Computed values

According to r2SCAN, Na$_{5}$Ca$_{2}$Al(PO$_{4}$)$_{4}$ in Cc has a density of 2.85 g/cm³, an energy above competing phases of 3 meV/atom and a cohesive energy of 5.32 eV/atom. According to r²SCAN+U+rVV10, Ho$_{2}$V$_{2}$O$_{7}$ in Fd$\bar{3}$m has a formation energy of -3.26 eV per atom. At the r2SCAN level, LiMnIrH$_{6}$ in Cm shows a magnetic moment of 0.00 μB per atom. According to r²SCAN+rVV10, SbS in P$\bar{3}$m1 has a volume of 25.8 Å³ per atom. According to r2SCAN, Ca$_{3}$VO$_{6}$ in R$\bar{3}$ has a shear modulus of 39 GPa and a Young's modulus of 106 GPa. According to HSE06, LiSrAs in Pnma has a computed band gap of 1.72 eV. According to r2SCAN, Sm$_{2}$Ir$_{2}$Al in Immm (remark: 4f moments left out) has a magnetic moment of 0.00 μB per atom. According to rev-vdW-DF2, Bi$_{2}$GeTe$_{4}$ in R$\bar{3}$m has a formation energy of -0.18 eV per atom. Measurements on it find a formation enthalpy of -114 kJ/mol, or -0.169 eV/atom. According to r2SCAN, Ti$_{3}$TaGa$_{2}$N$_{2}$ in P3m1 has a density of 7.80 g/cm³, an energy above competing phases of 59 meV/atom, a cohesive energy of 5.84 eV/atom and a states at Fermi level of 0.45 per eV per atom. At the HSE06 level, NbV$_{2}$O$_{6}$ in P1 shows a computed band gap of 0.00 eV. According to the RPA on formation and cohesion (on r²SCAN's orbitals), half-Heusler LiCaAs in F-43m (remark: from grey As) has a formation energy by the RPA of -1.07 eV per atom. According to r2SCAN, a (11$\bar{2}$1)-oriented surface of DyMn$_{6}$GaGe$_{5}$ in P$\bar{6}$m2 has a surface energy of 1.38 J/m².